Calculated properties

## HfPdO3 (No. 148), +2% strain applied along the [0001] axis
r2SCAN meta-GGA results
mean density of states in a window of roughly ±0.2 eV centred on EF: 1.041 states/eV per atom
elastic strain energy: 1.924 meV atom⁻¹
uniaxial stress (tension positive): 2.552 GPa

## α-Sr2VO4 (I4/mmm), +1.5% biaxial strain in the (110) plane
SCAN results
mean density of states in a window of roughly ±0.2 eV centred on EF: 0.276 states/eV per atom
degree of spin polarisation around EF: 98.71 %
maximum atom-resolved spin moment: 0.997 Bohr magnetons

## Ta2HfV2C5 (No. 71), +0.8% (010) biaxial strain
r2SCAN meta-GGA results
remark: doubtful: the k-mesh, or the interpolation on it, may be too coarse
mean density of states in a window of roughly ±0.2 eV centred on EF: 0.364 states/eV per atom

## ordered Si0.5Sn0.5 (No. 38)
r2SCAN meta-GGA results
mean density of states in a window of roughly ±0.2 eV centred on EF: 0.356 states/eV per atom

## VMnNiGe (F-43m), at 16 GPa
LDA (VWN) results
mean density of states in a window of roughly ±0.2 eV centred on EF: 1.424 states/eV per atom
mean magnitude of the group velocity on the Fermi surface: 1.842 10⁵ m/s
degree of spin polarisation around EF: 6.52 %
maximum atom-resolved spin moment: 0.186 Bohr magnetons

## gallium monoarsenide (No. 194)
r2SCAN meta-GGA results
mean density of states in a window of roughly ±0.2 eV centred on EF: 0.381 states/eV per atom
mean magnitude of the group velocity on the Fermi surface: 8.290 10⁵ m/s

## SnNbPb2O6 (No. 123)
r2SCAN meta-GGA results
mean density of states in a window of roughly ±0.2 eV centred on EF: 0.313 states/eV per atom

## niobium(III) nitride (No. 225), pressure: 10 GPa
revTPSS results
mean density of states in a window of roughly ±0.2 eV centred on EF: 0.482 states/eV per atom
mean magnitude of the group velocity on the Fermi surface: 8.277 10⁵ m/s

## NiIr7 (No. 12), (100) biaxial strain, ε∥ = +2.4%, ε⊥ = 0
GGA-PBEsol results
mean density of states in a window of roughly ±0.2 eV centred on EF: 1.190 states/eV per atom
elastic strain energy: 40.66 meV atom⁻¹
average in-plane normal stress (+ tensile, − compressive): 18.49 GPa

## AlCu (P-1), +2% uniaxial strain along [001], other dimensions held
r2SCAN+D4 results
mean density of states in a window of roughly ±0.2 eV centred on EF: 0.208 states/eV per atom

## Ni3Pd3FeMn (No. 25), +2.4% strain applied along the [001] axis
GGA-PBEsol results
mean density of states in a window of roughly ±0.2 eV centred on EF: 0.721 states/eV per atom
degree of spin polarisation around EF: -38.66 %
maximum atom-resolved spin moment: 3.602 Bohr magnetons
elastic strain energy: 3.234 meV atom⁻¹
uniaxial stress (tension positive): 3.619 GPa

## fluorite-type Sn2Pt
PBE+SOC results
mean density of states in a window of roughly ±0.2 eV centred on EF: 0.382 states/eV per atom
mean magnitude of the group velocity on the Fermi surface: 8.213 10⁵ m/s

## Ga2SbCl (No. 187), pressure: 0.5 GPa
DFT-LDA results
mean density of states in a window of roughly ±0.2 eV centred on EF: 0.267 states/eV per atom

## AlNi4Si (No. 187), fixed Ni4InSi cell
GGA-PBE results
mean density of states in a window of roughly ±0.2 eV centred on EF: 0.617 states/eV per atom

## InAu2 (No. 38)
GGA-PBE results
mean density of states in a window of roughly ±0.2 eV centred on EF: 0.269 states/eV per atom

## MnCoPd3Ni3 (P-4m2), -1% biaxial strain in the (001) plane
GGA-PBE results
mean density of states in a window of roughly ±0.2 eV centred on EF: 1.089 states/eV per atom
degree of spin polarisation around EF: -66.13 %
maximum atom-resolved spin moment: 3.801 Bohr magnetons
elastic strain energy: 1.939 meV atom⁻¹
average in-plane normal stress (+ tensile, − compressive): -2.303 GPa